{"compound": "orthorhombic InGa3Sb3As", "space_group": "Pmn21", "method": "r²SCAN with spin-orbit coupling", "spin splitting at the bottom of the conduction band with the r2SCAN meta-GGA [meV]": 0.000, "linear spin-splitting coefficient at the conduction band minimum (r2SCAN) [eV Å]": 0.39, "Rashba character of the spin texture around the conduction band minimum in r²SCAN [%]": 41, "proportion of conduction band edge spin polarization along one axis, r2SCAN meta-GGA [%]": 99, "overall weight of one spin axis in the CB-edge spin texture with the r2SCAN meta-GGA [%]": 99, "valley splitting energy at the top of the valence band with the r2SCAN meta-GGA [meV]": 0.000}